| Compound | Space group | Functional | Result |
|---|---|---|---|
| beta-NaFeO2-type CdGeN₂ | - | a calculation of effective masses (r²SCAN on HSE06's structure, without spin-orbit coupling) | splitting between the spin-up and spin-down conduction band minima 0.00 eV; interband spacing to the next-higher band at the electron band edge 3.03 eV; smallest energy separation to the next band among states near the valence band maximum 0.00 eV; minimum eigenvalue of the hole effective-mass tensor 0.80 mₑ; largest principal effective mass of holes 3.91 mₑ; splitting between the spin-up and spin-down valence band maxima 0.00 eV |
| Sr3Ga2O6 | I4/mmm | a calculation of effective masses (r²SCAN on HSE06's structure, without spin-orbit coupling) | splitting between the spin-up and spin-down conduction band minima 0.00 eV; interband spacing to the next-higher band at the electron band edge 1.64 eV; smallest energy separation to the next band among states near the valence band maximum 0.08 eV; minimum eigenvalue of the hole effective-mass tensor 0.83 mₑ; splitting between the spin-up and spin-down valence band maxima 0.00 eV; energy separation between the highest and second-highest valence bands at the VBM k-point 0.12 eV |
| Pb₄GeTe₅ | No. 166 | r2SCAN meta-GGA | splitting between the spin-up and spin-down conduction band minima 0.00 eV; interband spacing to the next-higher band at the electron band edge 0.30 eV; smallest energy separation to the next band among states near the valence band maximum 0.16 eV; minimum eigenvalue of the hole effective-mass tensor 0.14 mₑ; largest principal effective mass of holes 0.66 mₑ; splitting between the spin-up and spin-down valence band maxima 0.00 eV |
| CaSn₄Te₅ | No. 166 | r2SCAN meta-GGA | splitting between the spin-up and spin-down conduction band minima 0.00 eV; interband spacing to the next-higher band at the electron band edge 0.15 eV; smallest energy separation to the next band among states near the valence band maximum 0.52 eV; minimum eigenvalue of the hole effective-mass tensor 0.06 mₑ; largest principal effective mass of holes 0.35 mₑ; splitting between the spin-up and spin-down valence band maxima 0.00 eV |
| AgBiO₂ | No. 11 | r2SCAN meta-GGA | splitting between the spin-up and spin-down conduction band minima 0.00 eV; interband spacing to the next-higher band at the electron band edge 1.58 eV; smallest energy separation to the next band among states near the valence band maximum 0.22 eV; minimum eigenvalue of the hole effective-mass tensor 1.00 mₑ; largest principal effective mass of holes 5.45 mₑ; splitting between the spin-up and spin-down valence band maxima 0.00 eV |
| Ge₃TeSe₂ | No. 156 | r2SCAN meta-GGA | splitting between the spin-up and spin-down conduction band minima 0.00 eV; interband spacing to the next-higher band at the electron band edge 0.40 eV; smallest energy separation to the next band among states near the valence band maximum 0.48 eV; minimum eigenvalue of the hole effective-mass tensor 0.21 mₑ; largest principal effective mass of holes 0.22 mₑ; splitting between the spin-up and spin-down valence band maxima 0.00 eV |
| ordered Ge₀.₅Si₀.₅S₂ | No. 23 | a calculation of effective masses (r²SCAN on HSE06's structure, without spin-orbit coupling) | splitting between the spin-up and spin-down conduction band minima 0.00 eV; interband spacing to the next-higher band at the electron band edge 1.18 eV; smallest energy separation to the next band among states near the valence band maximum 0.73 eV; minimum eigenvalue of the hole effective-mass tensor 1.26 mₑ; splitting between the spin-up and spin-down valence band maxima 0.00 eV; energy separation between the highest and second-highest valence bands at the VBM k-point 1.02 eV |
| Pb₃(BO₃)₂ | No. 12 | r2SCAN meta-GGA | splitting between the spin-up and spin-down conduction band minima 0.00 eV; interband spacing to the next-higher band at the electron band edge 0.71 eV; smallest energy separation to the next band among states near the valence band maximum 0.48 eV; minimum eigenvalue of the hole effective-mass tensor 0.62 mₑ; largest principal effective mass of holes 5.46 mₑ; splitting between the spin-up and spin-down valence band maxima 0.00 eV |
| CsTlO₂ | No. 194 | r2SCAN meta-GGA | splitting between the spin-up and spin-down conduction band minima 0.00 eV; interband spacing to the next-higher band at the electron band edge 0.93 eV; smallest energy separation to the next band among states near the valence band maximum 0.00 eV; minimum eigenvalue of the hole effective-mass tensor 1.45 mₑ; largest principal effective mass of holes 2.34 mₑ; splitting between the spin-up and spin-down valence band maxima 0.00 eV |
| BaPbO2 | C2/c | r2SCAN meta-GGA | splitting between the spin-up and spin-down conduction band minima 0.00 eV; interband spacing to the next-higher band at the electron band edge 1.40 eV; smallest energy separation to the next band among states near the valence band maximum 0.33 eV; minimum eigenvalue of the hole effective-mass tensor 0.58 mₑ; largest principal effective mass of holes 3.77 mₑ; splitting between the spin-up and spin-down valence band maxima 0.00 eV |
| Mg₂SnGeN₄ | No. 31 | a calculation of effective masses (r²SCAN on HSE06's structure, without spin-orbit coupling) | splitting between the spin-up and spin-down conduction band minima 0.00 eV; interband spacing to the next-higher band at the electron band edge 2.04 eV; smallest energy separation to the next band among states near the valence band maximum 0.02 eV; minimum eigenvalue of the hole effective-mass tensor 0.70 mₑ; largest principal effective mass of holes 16.07 mₑ; splitting between the spin-up and spin-down valence band maxima 0.00 eV |
| Cu₂ZnGeSe₂S₂ | No. 31 | a calculation of effective masses (r²SCAN on HSE06+D3's structure, without spin-orbit coupling) | splitting between the spin-up and spin-down conduction band minima 0.00 eV; interband spacing to the next-higher band at the electron band edge 0.47 eV; smallest energy separation to the next band among states near the valence band maximum 0.14 eV; minimum eigenvalue of the hole effective-mass tensor 0.31 mₑ; largest principal effective mass of holes 1.71 mₑ; splitting between the spin-up and spin-down valence band maxima 0.00 eV |
| Pb₃O₄ | No. 55 | a calculation of effective masses (r²SCAN on HSE06's structure, without spin-orbit coupling) | splitting between the spin-up and spin-down conduction band minima 0.00 eV; interband spacing to the next-higher band at the electron band edge 0.02 eV; smallest energy separation to the next band among states near the valence band maximum 0.55 eV; minimum eigenvalue of the hole effective-mass tensor 0.55 mₑ; largest principal effective mass of holes 1.40 mₑ; splitting between the spin-up and spin-down valence band maxima 0.00 eV |
| ZnAl₂GeN₄ | No. 121 | a calculation of effective masses (r²SCAN on HSE06's structure, without spin-orbit coupling) | splitting between the spin-up and spin-down conduction band minima 0.00 eV; interband spacing to the next-higher band at the electron band edge 0.74 eV; smallest energy separation to the next band among states near the valence band maximum 0.00 eV; minimum eigenvalue of the hole effective-mass tensor 1.09 mₑ; largest principal effective mass of holes 1.62 mₑ; splitting between the spin-up and spin-down valence band maxima 0.00 eV |
| tetradymite (Bi₂Te₂S) | No. 166 | r2SCAN meta-GGA | splitting between the spin-up and spin-down conduction band minima 0.00 eV; interband spacing to the next-higher band at the electron band edge 0.70 eV; smallest energy separation to the next band among states near the valence band maximum 0.79 eV; minimum eigenvalue of the hole effective-mass tensor 0.16 mₑ; largest principal effective mass of holes 0.20 mₑ; splitting between the spin-up and spin-down valence band maxima 0.00 eV |
| wurtzite-stannite Cu2CdGeS4 | Pmn21 | a calculation of effective masses (r²SCAN on HSE06+D3's structure, without spin-orbit coupling) | splitting between the spin-up and spin-down conduction band minima 0.00 eV; interband spacing to the next-higher band at the electron band edge 0.71 eV; smallest energy separation to the next band among states near the valence band maximum 0.02 eV; minimum eigenvalue of the hole effective-mass tensor 0.50 mₑ; largest principal effective mass of holes 1.98 mₑ; splitting between the spin-up and spin-down valence band maxima 0.00 eV |
| Mg₂AlAsN₄ | No. 31 | a calculation of effective masses (r²SCAN on HSE06's structure, without spin-orbit coupling) | splitting between the spin-up and spin-down conduction band minima 0.00 eV; interband spacing to the next-higher band at the electron band edge 1.62 eV; smallest energy separation to the next band among states near the valence band maximum 0.08 eV; minimum eigenvalue of the hole effective-mass tensor 0.68 mₑ; splitting between the spin-up and spin-down valence band maxima 0.00 eV; energy separation between the highest and second-highest valence bands at the VBM k-point 0.21 eV |
| Bi₄GeS₇ | No. 164 | r2SCAN meta-GGA | splitting between the spin-up and spin-down conduction band minima 0.00 eV; interband spacing to the next-higher band at the electron band edge 0.13 eV; smallest energy separation to the next band among states near the valence band maximum 0.04 eV; minimum eigenvalue of the hole effective-mass tensor 0.39 mₑ; largest principal effective mass of holes 0.88 mₑ; splitting between the spin-up and spin-down valence band maxima 0.00 eV |
| BiSe₂ | No. 12 | r2SCAN meta-GGA | splitting between the spin-up and spin-down conduction band minima 0.00 eV; interband spacing to the next-higher band at the electron band edge 0.56 eV; smallest energy separation to the next band among states near the valence band maximum 0.14 eV; minimum eigenvalue of the hole effective-mass tensor 0.19 mₑ; largest principal effective mass of holes 2.36 mₑ; splitting between the spin-up and spin-down valence band maxima 0.00 eV |
| SrCu₂SiS₄ | No. 152 | a calculation of effective masses (r²SCAN on HSE06's structure, without spin-orbit coupling) | splitting between the spin-up and spin-down conduction band minima 0.00 eV; interband spacing to the next-higher band at the electron band edge 0.05 eV; smallest energy separation to the next band among states near the valence band maximum 0.00 eV; minimum eigenvalue of the hole effective-mass tensor 1.16 mₑ; largest principal effective mass of holes 8.10 mₑ; splitting between the spin-up and spin-down valence band maxima 0.00 eV |
| β-NaFeO2-type ZnGeN₂ | - | a calculation of effective masses (r²SCAN on HSE06's structure, without spin-orbit coupling) | splitting between the spin-up and spin-down conduction band minima 0.00 eV; interband spacing to the next-higher band at the electron band edge 2.53 eV; smallest energy separation to the next band among states near the valence band maximum 0.00 eV; minimum eigenvalue of the hole effective-mass tensor 0.80 mₑ; largest principal effective mass of holes 2.38 mₑ; splitting between the spin-up and spin-down valence band maxima 0.00 eV |
| Bi2In4S9 | P21/m | a calculation of effective masses (r²SCAN on HSE06+D3's structure, without spin-orbit coupling) | splitting between the spin-up and spin-down conduction band minima 0.00 eV; interband spacing to the next-higher band at the electron band edge 0.22 eV; smallest energy separation to the next band among states near the valence band maximum 0.01 eV; minimum eigenvalue of the hole effective-mass tensor 0.93 mₑ; largest principal effective mass of holes 5.60 mₑ; splitting between the spin-up and spin-down valence band maxima 0.00 eV |
| CaBi₂Te₄ | No. 166 | r2SCAN meta-GGA | splitting between the spin-up and spin-down conduction band minima 0.00 eV; interband spacing to the next-higher band at the electron band edge 0.22 eV; smallest energy separation to the next band among states near the valence band maximum 0.71 eV; minimum eigenvalue of the hole effective-mass tensor 0.21 mₑ; largest principal effective mass of holes 1.17 mₑ; splitting between the spin-up and spin-down valence band maxima 0.00 eV |
| CaGa₄O₇ | No. 15 | a calculation of effective masses (r²SCAN on HSE06's structure, without spin-orbit coupling) | splitting between the spin-up and spin-down conduction band minima 0.00 eV; interband spacing to the next-higher band at the electron band edge 2.96 eV; smallest energy separation to the next band among states near the valence band maximum 0.24 eV; minimum eigenvalue of the hole effective-mass tensor 0.98 mₑ; splitting between the spin-up and spin-down valence band maxima 0.00 eV; energy separation between the highest and second-highest valence bands at the VBM k-point 0.32 eV |